DFT results

| formula | symmetry | case | theory | remark | result | experiment |
|---|---|---|---|---|---|---|
| hexagonal Zr3IrCoNiAl3 | P-6 | - | PET-OMat-S (machine-learned potential) | - | shear modulus (Hill average) 62.48 GPa; Young's modulus (Hill average) 163.5 GPa; elastic constant C11 217.6 GPa; elastic constant C12 86.83 GPa; elastic constant C13 124.1 GPa; elastic constant C33 173.9 GPa | - |
| CdZn3Se3Te | R3m | - | revTPSS | - | energy of formation -0.52 eV per atom | - |
| tetragonal Ta5Mo | P4/mmm | - | BLYP | - | density of states within about 0.2 eV of the Fermi level 1.235 states/eV per atom | - |
| monoclinic Mg2Si2PAs3 | C2 | - | r2SCAN | - | mean electronic relative permittivity 8.454; long-wavelength refractive index (mean over directions) 2.908 | - |
| monoclinic RuAsTe | P21/c | +5.4% [100]/[010] shear strain | MACE-MPA-0 (machine-learned potential) | without LO-TO splitting | top optical phonon 281 cm⁻¹ | - |
| AlSb | F-43m | at 3 GPa | r2SCAN | - | calculated band gap 1.42 eV | AlSb (zincblende, F-43m) at ambient pressure: band gap 1.63 eV |
| VS2 | R-3m | - | HSE06+D3(BJ) | - | largest spin moment on one atom 1.137 μB | - |
| cubic Be4Se3O | P-43m | - | mBEEF | - | hole mass (harmonic mean over directions) 0.493 m_e; energy of mixing from BeSe and BeO in the F-43m structure 288.9 meV/atom | - |